Compound, Case, Method, Remark, Shortest N_ads–Ga_surf bond distance [Å], Smallest H-acceptor separation among adsorbate-donated N-H···F hydrogen bonds [Å], "Largest C-N bond length change, adsorbed minus free molecule [Å]", Largest change in C-C bond length on adsorption [Å], "Largest N-H bond length change, adsorbed minus free molecule [Å]"
"aniline adsorbed on GaN(0001), with three F for every four top Ga atoms", associative (non-dissociative) adsorption at 0.95 nm⁻², r2SCAN+rVV10, the slab has an unscreened polarization field; a bond of the surface opens, 2.02, 2.10, 0.033, 0.026, 0.023